Simulation summary

r2SCAN+rVV10 predicts that orthorhombic DyRbTe<sub>3</sub>Zn (space group Cmcm, #63) (at 300 kelvin) has a phonon thermal conductivity along the a axis of 2.0 W m⁻¹ K⁻¹, a b-axis lattice thermal conductivity of 0.41 W m⁻¹ K⁻¹ and a κ<sub>lat</sub> (c axis) of 1.1 W m⁻¹ K⁻¹.

r²SCAN gives Ca2GeO4 (space group Pnma) an ε<sub>∞</sub> of 3.01, a phonon contribution to the static permittivity of 4.82, a n of 1.73, a birefringence of 0.047, a below-bandgap Fresnel reflectance of 0.072 and an electronic contribution to the polarizability of 9.67 Å³ per formula unit.

HSE06 + spin-orbit coupling predicts that hole transport in orthorhombic AlB<sub>4</sub>H<sub>16</sub>K (space group Fddd, #70) has a thermoelectric power at 600 K and a carrier density of 1e+18 cm⁻³ of 786 uV/K, a thermoelectric power at 600 K and a carrier density of 1e+19 cm⁻³ of 588 uV/K, a thermoelectric power at 600 K and a carrier density of 1e+20 cm⁻³ of 390 uV/K and a thermoelectric power at 600 K and a carrier density of 1e+21 cm⁻³ of 198 uV/K.

r²SCAN predicts that Dy₃CuSiS₇ (space group P6₃, hexagonal) (evaluated at temperature T = 600 K) has a frequency ω at which the normalized cumulative κ<sub>L</sub> reaches 50% of 39 1/cm and a frequency ω at which the normalized cumulative κ<sub>L</sub> reaches 90% of 99 1/cm.

r2SCAN + spin-orbit coupling predicts that CB electrons in rhombohedral GaO<sub>12</sub>P<sub>3</sub>Zr<sub>2</sub> (space group R-3c, #167) (remark: The electrons are so heavy that they may hop rather than move in bands, which the calculation assumes) has a peak thermoelectric power factor per relaxation time at 300 K of 7.7 ×10¹⁰ W/(m K² s), a peak thermoelectric power factor per relaxation time at 600 K of 7.9 ×10¹⁰ W/(m K² s) and a peak thermoelectric power factor per relaxation time at 900 K of 8.4 ×10¹⁰ W/(m K² s).

PBEsol + spin-orbit coupling predicts that cubic NiSb<sub>3</sub> (space group Im-3, #204) has a superconducting energy gap of 0.063 meV, a London penetration depth λ<sub>L</sub> of 65 nm, a coherence length ξ of 1000 nm, a γ (with electron-phonon mass enhancement) of 8.5 mJ/(K² mol of formula units), a total DOS at the Fermi level (both spins) of 0.62 per eV per atom and an intraband plasma frequency Ω<sub>p</sub> of 3.6 eV.

PBEsol + spin-orbit coupling gives super-Cmcm InSb a ħω_ph at 50% of cumulative ρ(77 K) of 6.9 meV.

r2SCAN+U predicts that Fe2(SO4)3 (space group R-3) has a pressure shift rate of the highest-frequency vibrational mode of 3.4 cm-1/GPa, a Grüneisen parameter of the highest-frequency mode of 0.14, a minimum mode Grüneisen parameter for frequencies at or above 50 cm-1 of -1.0 and a K<sub>0</sub> of 51 GPa.

HSE06 + spin-orbit coupling gives CB electrons in valentinite (O<sub>3</sub>Sb<sub>2</sub>) a peak relaxation-time-normalized power factor at 300 K with S at least 100 μV K⁻¹ in absolute value of 5.4 ×10¹⁰ W/(m K² s).

r2SCAN + spin-orbit coupling predicts that tetragonal GeIn<sub>2</sub>S (space group I-42d, #122) (remark: The undoped crystal's own electrons and holes change the coefficient by 10 μV/K or more up to 10¹⁹ per cm³ at 600 K and up to 10²⁰ at 900 K, and the second set's often at heavier doping and lower temperature too. Those values, of which some even have their sign reversed, hang on the gap, and on giving electrons and holes the same relaxation time. r2SCAN usually makes a gap too narrow. HSE06 gives these bands a gap of 0.70 eV) has a n<sub>i</sub> at 300 K of 2.2e+15 cm^-3, a n<sub>i</sub> at 600 K of 3.5e+17 cm^-3 and a n<sub>i</sub> at 900 K of 2.4e+18 cm^-3.

HSE06 + spin-orbit coupling predicts that electrons in GaAlTe2 (space group P-6m2) has a peak relaxation-time-normalized power factor at 600 K with S at least 100 μV K⁻¹ in absolute value of 22 ×10¹⁰ W/(m K² s).

r²SCAN predicts that La2Hf2O5S2 (space group I4/mmm) has a V/N of 17.8 Å^3/atom.